{"compound": "Ag2CuAsS4", "space_group": "I-4, tetragonal", "method": "PBEsol", "lowest ω_opt(Γ) (< 0 if imaginary) [cm^-1]": 21.30}
{"compound": "SbNO", "space_group": "Cc, monoclinic", "system": "-0.5% biaxial strain in the (001) plane", "method": "PBEsol", "lowest ω_opt(Γ) (< 0 if imaginary) [cm^-1]": 128.7, "orientationally averaged electronic relative permittivity ε_r,∞": 4.386, "direction-averaged n(0)": 2.094}
{"compound": "CsNaHgS2", "space_group": "I-4m2, tetragonal", "method": "WC", "lowest ω_opt(Γ) (< 0 if imaginary) [cm^-1]": 40.31}
{"compound": "AlCo2Ga", "space_group": "Fm-3m, cubic", "method": "HISS", "lowest ω_opt(Γ) (< 0 if imaginary) [cm^-1]": 256.4}
{"compound": "LiH2N", "space_group": "P-421m", "method": "LDA", "remark": "doubtful: it relaxed to a cell whose proportions differ from the given one's by over 8%", "lowest ω_opt(Γ) (< 0 if imaginary) [cm^-1]": 319.1}
{"compound": "Ge3InGaTe6", "space_group": "R3m", "system": "on the lattice of Ge3BiGaTe6", "method": "r2SCAN+rVV10", "lowest ω_opt(Γ) (< 0 if imaginary) [cm^-1]": 20.71}
{"compound": "CsIBr6", "space_group": "R-3m, rhombohedral", "system": "on the lattice of CsICl6", "method": "r2SCAN", "lowest ω_opt(Γ) (< 0 if imaginary) [cm^-1]": -33.38, "orientationally averaged electronic relative permittivity ε_r,∞": 7.811, "direction-averaged n(0)": 2.795}
{"compound": "BeZn3S2Se2", "space_group": "Cmm2, orthorhombic", "system": "+1% biaxial strain in the (001) plane", "method": "PBEsol", "lowest ω_opt(Γ) (< 0 if imaginary) [cm^-1]": 78.95, "orientationally averaged electronic relative permittivity ε_r,∞": 6.464, "direction-averaged n(0)": 2.542}
{"compound": "KIF2", "space_group": "P63/mmc, hexagonal", "system": "-3% biaxial strain in the (10-10) plane", "method": "r2SCAN", "lowest ω_opt(Γ) (< 0 if imaginary) [cm^-1]": -38.95}
{"compound": "ZrAl2Mn3", "space_group": "P4/mmm, tetragonal", "method": "PBEsol", "remark": "doubtful: it relaxed to a cell whose proportions differ from the given one's by over 8%", "lowest ω_opt(Γ) (< 0 if imaginary) [cm^-1]": 133.1}
{"compound": "MgGeO3", "space_group": "P21/m", "method": "rVV10", "lowest ω_opt(Γ) (< 0 if imaginary) [cm^-1]": 85.12}
{"compound": "SiP", "space_group": "R-3m, rhombohedral", "system": "at 4.5 GPa", "method": "rev-vdW-DF2", "lowest ω_opt(Γ) (< 0 if imaginary) [cm^-1]": 103.2}
{"compound": "HfTiBS", "space_group": "R3m, rhombohedral", "method": "MACE-MPA-0 (machine-learned potential)", "lowest ω_opt(Γ) (< 0 if imaginary) [cm^-1]": 133.4}
{"compound": "In2Ga2As3Sb", "space_group": "P3m1, trigonal", "system": "-0.8% uniaxial strain along [1-100]", "method": "r2SCAN", "lowest ω_opt(Γ) (< 0 if imaginary) [cm^-1]": 30.44}
{"compound": "Pd6In3Tl2Ga", "space_group": "Cmmm, orthorhombic", "method": "HSE06", "lowest ω_opt(Γ) (< 0 if imaginary) [cm^-1]": 35.90}
{"compound": "TeAsBr", "space_group": "P3m1, trigonal", "method": "r2SCAN+D3(BJ)", "lowest ω_opt(Γ) (< 0 if imaginary) [cm^-1]": 72.88}